{"compound": "cubic Lu2RuRh intermetallic", "space_group": "Fm-3m, #225", "method": "r²SCAN", "mean Bader charge on lutetium atoms [e]": 1.48, "mean Bader charge on ruthenium atoms [e]": -1.45, "mean Bader charge on rhodium atoms [e]": -1.52}